First-principles data

TiSn2PtS8 [P2/m] was studied in PBE+D3(BJ), where its E$_{form}$ equals -0.71 eV/atom.
Within SevenNet-0+D3(BJ) (machine-learned potential), the gallium aluminum oxide GaAlO$_{3}$ [R3c] is found to have a ΔE vs. R32 order of -6.877 meV atom⁻¹.